{"compound": "triclinic GdZr7O15F", "space_group": "P1, triclinic", "system": "temperature: 1000", "method": "PET-OMat", "thermal expansion anisotropy (α_max − α_min along the cell axes) from 300 K to 1000 K in MD with a universal potential [10⁻⁶/K]": 18.6}